{"formula": "a-InGaZnO4 model prepared by cooling at 270 K/ps", "case": "O atom (bonded to 1 In and 2 Ga; 3.69 Å from the defect) at an O vacancy holding one H (charge -1; as H on metal; the missing O was bonded to 1 In, 1 Ga and 2 Zn; nearest metals Ga at 1.9 Å, Zn at 2.4 Å, Zn at 2.5 Å, In at 2.9 Å and Ga at 3.4 Å)", "xc": "DFT-r2SCAN", "remark": "not checked against measurements; a learned potential made the glass; it may ionize in a larger cell; metals trap two of the electrons, and in HSE06 such forms are almost never as stable as charge +1; without the cell's charged background, about 0.2 eV higher per unit of positive charge; with the core hole its sign may differ", "initial-state oxygen 1s core-electron binding energy minus its mean value in the film without defects [eV]": 0.61, "initial-state chemical shift of the O 1s XPS binding energy from the same atom's defect-free value [eV]": -0.07}
{"formula": "gaseous Ru(C4H6)(CO)3", "case": "name: (butadiene)tricarbonylruthenium", "xc": "PBE0-D3(BJ)//ωB97X-D3(BJ)", "remark": "not checked against measurements", "vertical ionisation energy (VIE) [eV]": 8.35, "IP_ad [eV]": 7.66, "adiabatic EA with rearrangement of the anion [eV]": 0.56, "vertical electron detachment energy of the rearranged anion [eV]": 2.37}